When a Zn atom (bonded to 4 O; 2.52 Å from the defect) at interstitial H (charge -1; as a hydroxyl; nearest metals Zn at 2.4 Å, Zn at 2.4 Å, Zn at 2.5 Å, Zn at 2.8 Å and In at 2.9 Å) in amorphous In-Ga-Zn-O (In:Ga:Zn = 1:1:2) is calculated with r2SCAN (remark: not checked against measurements; a learned potential made the glass; it may ionize in a larger cell; metals trap two of the electrons, and in HSE06 such forms are almost never as stable as charge +1; includes a lasting rearrangement of the glass; without the cell's charged background, about 0.2 eV higher per unit of positive charge; with the core hole its sign may differ), the Zn 1s binding energy shift in the initial-state approximation, relative to the Zn mean in the pristine film is 0.50 eV and the initial-state chemical shift of the Zn 1s XPS binding energy from the same atom's defect-free value is 0.48 eV. When a Zn atom (bonded to 4 O; 2.38 Å from the defect) at interstitial H (charge +1; as a hydroxyl; nearest metals Zn at 2.4 Å, Zn at 2.4 Å, Zn at 2.7 Å, In at 2.8 Å and Ga at 2.9 Å) in low-density amorphous structure of InGaZnO4 at 5.24 grams per cubic centimetre is calculated with r2SCAN (remark: not checked against measurements; a learned potential made the glass; includes a lasting rearrangement of the glass; without the cell's charged background, about 0.2 eV higher per unit of positive charge; with the core hole its sign may differ), the Zn 1s binding energy shift in the initial-state approximation, relative to the Zn mean in the pristine film is -0.47 eV and the initial-state chemical shift of the Zn 1s XPS binding energy from the same atom's defect-free value is -0.39 eV. When a Zn atom (neighbours O at 1.83, 1.90 and 1.91 Å; nearest metal Ga at 2.82 Å; 2.56 Å from the defect) at an O vacancy (charge +2; the missing O was bonded to 4 Zn; nearest metals Zn at 2.5 Å, Zn at 2.6 Å, Zn at 2.6 Å, Zn at 2.9 Å and Zn at 3.0 Å) in amorphous In-Ga-Zn-O (In:Ga:Zn = 5:1:6) is calculated with r2SCAN (remark: not checked against measurements; a learned potential made the glass; without the cell's charged background, about 0.2 eV higher per unit of positive charge; with the core hole its sign may differ), the Zn 1s binding energy shift in the initial-state approximation, relative to the Zn mean in the pristine film is 0.82 eV and the initial-state chemical shift of the Zn 1s XPS binding energy from the same atom's defect-free value is 1.19 eV. When a Zn atom (with a share of the trapped electrons; neighbours O at 1.97, 2.08 and 2.19 Å; nearest metal Ga at 2.56 Å; 1.3 Å from the defect) at an O vacancy (charge 0; the missing O was bonded to 1 Ga and 2 Zn; nearest metals Zn at 1.3 Å, Ga at 1.6 Å, Ga at 2.8 Å, Zn at 2.9 Å and Zn at 3.4 Å) in amorphous In-Ga-Zn-O (In:Ga:Zn = 1:3:6) is calculated with r2SCAN (remark: not checked against measurements; a learned potential made the glass; with the core hole its sign may differ), the Zn 1s binding energy shift in the initial-state approximation, relative to the Zn mean in the pristine film is 0.68 eV and the initial-state chemical shift of the Zn 1s XPS binding energy from the same atom's defect-free value is 0.94 eV.